DFT results

When K₃Ca₂UTe₆ (space group #12) is calculated with r2SCAN+rVV10, the average on-site force constant of K is 31 N/m, the average on-site force constant of Ca is 64 N/m, the average on-site force constant of U is 173 N/m and the average on-site force constant of Te is 70 N/m.
When CsCa(NO₂)₃ (space group #146) is calculated with DFT-r2SCAN, the average on-site force constant of Cs is 33 N/m, the average on-site force constant of Ca is 114 N/m, the average on-site force constant of N is 630 N/m and the average on-site force constant of O is 350 N/m.
When BiMg2VO6 (space group Cmcm) is calculated with DFT-r2SCAN (remark: has imaginary modes), the high-frequency dielectric constant is 3.73, the ε_ion is 9.18, the n is 1.93, the optical anisotropy Δn is 0.154, the R (below E_g) is 0.101 and the electronic polarizability is 15.1 Å³ per formula unit.
We ran r2SCAN+SOC on hole-type charge carriers in xenotime-type HoAsO₄ and found that its S at carrier concentration 1e+18 cm⁻³ and T = 600 K is 837 μV K⁻¹, its S at carrier concentration 1e+19 cm⁻³ and T = 600 K is 639 μV K⁻¹, its S at carrier concentration 1e+20 cm⁻³ and T = 600 K is 441 μV K⁻¹ and its S at carrier concentration 1e+21 cm⁻³ and T = 600 K is 247 μV K⁻¹.
We ran DFT-r2SCAN on chalcopyrite MgGeAs₂ (at 300 K) and found that its κ_ph ∥ a is 15 W/m·K, its κ_L along b is 15 W/m·K and its κ_lat (c axis) is 17 W/m·K.
We ran DFT-r2SCAN on Cs₂UO₄ (space group #139) (at 600 K) and found that its κ_ph ∥ a is 2.5 W/m·K, its κ_L along b is 2.5 W/m·K and its κ_lat (c axis) is 0.76 W/m·K.
We ran DFT-r2SCAN on MgGaF₅ (space group #20) (at 300 K) and found that its median phonon MFP for thermal transport is 37 nm, its thermal-conductivity-weighted median phonon group velocity is 3.1 km s⁻¹ and its median τ of heat-carrying phonons is 11 ps.
When Cu₂SiS₃ (space group #44) is calculated with DFT-r2SCAN (remark: without LO-TO splitting), the highest Γ-point phonon frequency is 557 1/cm.
We ran DFT-r2SCAN on Li₄Ga₃Si₃O₁₂Br (space group #218) and found that its Li root mean square displacement (1D RMSD) at 298 K is 0.121 Å, its Ga root mean square displacement (1D RMSD) at 298 K is 0.081 Å, its Si root mean square displacement (1D RMSD) at 298 K is 0.076 Å, its O root mean square displacement (1D RMSD) at 298 K is 0.094 Å and its Br root mean square displacement (1D RMSD) at 298 K is 0.136 Å.
When Ba₂BiInO₆ (space group #225) is calculated with r2SCAN+SOC (remark: The undoped crystal's own electrons and holes change the coefficient by 10 μV/K or more up to 10¹⁹ per cm³ at 300 K, up to 10²⁰ at 600 K and up to 10²¹ at 900 K, and the second set's often at heavier doping and lower temperature too. Those values, of which some even have their sign reversed, hang on the gap, and on giving electrons and holes the same relaxation time. r2SCAN usually makes a gap too narrow. HSE06 gives these bands a gap of 0.89 eV), the 300 K conductivity-to-relaxation-time ratio (undoped) is 0.42 ×10¹⁸ per Ω m s, the 600 K conductivity-to-relaxation-time ratio (undoped) is 2.4 ×10¹⁸ per Ω m s and the 900 K conductivity-to-relaxation-time ratio (undoped) is 5.3 ×10¹⁸ per Ω m s.
When Zr₅Sb₄ (space group #193) is calculated with DFT-r2SCAN, the Zr root mean square displacement (1D RMSD) at 298 K is 0.080 Å and the Sb root mean square displacement (1D RMSD) at 298 K is 0.074 Å.
We ran DFT-r2SCAN on SrAg₂SiSeS₃ (space group #1) (remark: signs depend on the cell's orientation) and found that its NLO coefficient d32 is 0.86 pm/V, its NLO coefficient d31 is -0.73 pm/V, its NLO coefficient d12 is 0.10 pm/V and its NLO coefficient d14 is 0.03 pm/V.
We ran r2SCAN+SOC on hole-type charge carriers in PtSiSb (space group #61) (remark: The undoped crystal's own electrons and holes change the coefficient by 10 μV/K or more up to 10¹⁸ per cm³ at 300 K, up to 10¹⁹ at 600 K and up to 10²⁰ at 900 K, and the second set's often at heavier doping and lower temperature too. Those values hang on the gap, and on giving electrons and holes the same relaxation time. HSE06 gives these bands a gap of 0.40 eV) and found that its S at carrier concentration 1e+18 cm⁻³ and T = 600 K is 177 μV K⁻¹, its S at carrier concentration 1e+19 cm⁻³ and T = 600 K is 265 μV K⁻¹, its S at carrier concentration 1e+20 cm⁻³ and T = 600 K is 236 μV K⁻¹ and its S at carrier concentration 1e+21 cm⁻³ and T = 600 K is 82 μV K⁻¹.
When electrons as charge carriers in Sc₂SeS₂ (space group #71) is calculated with r2SCAN+SOC, the max. power factor/τ (Seebeck magnitude ≥ 100 μV/K, T = 300 K) is 16 ×10¹⁰ W/(m K² s).
We ran r2SCAN+SOC on hole-type charge carriers in Ca₂Nb₂O₇ (space group #12) and found that its S at carrier concentration 1e+18 cm⁻³ and T = 600 K is 838 μV K⁻¹, its S at carrier concentration 1e+19 cm⁻³ and T = 600 K is 639 μV K⁻¹, its S at carrier concentration 1e+20 cm⁻³ and T = 600 K is 441 μV K⁻¹ and its S at carrier concentration 1e+21 cm⁻³ and T = 600 K is 247 μV K⁻¹.
We ran PBEsol+U on Ca₄IrO₆ (space group #167) and found that its maximum polar-mode LO frequency ω_LO is 598 1/cm.
We ran HSE06+SOC on electrons as charge carriers in Tl₃AsO₄ (space group #173) and found that its S at carrier concentration 1e+18 cm⁻³ and T = 300 K is -433 μV K⁻¹, its S at carrier concentration 1e+19 cm⁻³ and T = 300 K is -258 μV K⁻¹, its S at carrier concentration 1e+20 cm⁻³ and T = 300 K is -170 μV K⁻¹ and its S at carrier concentration 1e+21 cm⁻³ and T = 300 K is -64 μV K⁻¹.
When RuPSe (space group #14) is calculated with HSE06+SOC, the 600 K conductivity-to-relaxation-time ratio (undoped) is 0.0023 ×10¹⁸ per Ω m s and the 900 K conductivity-to-relaxation-time ratio (undoped) is 0.058 ×10¹⁸ per Ω m s.
When Cu₂MnTe₂ (space group #216) is calculated with DFT-r2SCAN, the Cu root mean square displacement (1D RMSD) at 0 K is 0.055 Å, the Mn root mean square displacement (1D RMSD) at 0 K is 0.056 Å and the Te root mean square displacement (1D RMSD) at 0 K is 0.039 Å.
When ScNbNi2Sn2 (space group R3m) is calculated with HSE06+SOC, the undoped Seebeck coefficient at 300 K is -384 μV K⁻¹, the undoped Seebeck coefficient at 600 K is -230 μV K⁻¹ and the undoped Seebeck coefficient at 900 K is -171 μV K⁻¹.
We ran r2SCAN+SOC on electrons as charge carriers in sinhalite (MgAlBO₄) and found that its S at carrier concentration 1e+18 cm⁻³ and T = 300 K is -396 μV K⁻¹, its S at carrier concentration 1e+19 cm⁻³ and T = 300 K is -206 μV K⁻¹ and its S at carrier concentration 1e+20 cm⁻³ and T = 300 K is -64 μV K⁻¹.
We ran DFT-r2SCAN on gamma′-V₂O₅ and found that its formation energy relative to the convex hull is 19 meV/atom, its cohesive energy (E_coh) is 5.82 eV/atom and its density ρ is 3.13 g cm⁻³. Experiment gives V2O5 (Pmmn) a cohesive energy of 5.68 eV per atom (atomization enthalpy at 298 K, from measured heats, thermochemical cycle). Experiment gives V2O5 (rhombic, Pmmn) a density of 3.357 g/cm³ (291 K).
We ran DFT-r2SCAN on NaAlP₂S₆ (space group #43) and found that its highest lattice vibrational frequency is 621 1/cm, its mean vibrational frequency is 274 1/cm, its Debye temperature from the mean phonon frequency is 525 K, its largest frequency gap in the phonon band structure is 84 1/cm, its zero-point energy is 50.9 meV/atom and its gravimetric heat capacity at constant volume (298 K) is 0.690 J/(g K).
When BaCa₅Te₆ (space group #12) is calculated with r2SCAN+rVV10 and r2SCAN, the hole Fröhlich coupling constant is 1.41, the E_bind of the hole polaron is 35 meV, the polaron effective mass m_p* (holes) is 0.66 m_0 and the mean LO phonon frequency ω_LO is 25 meV.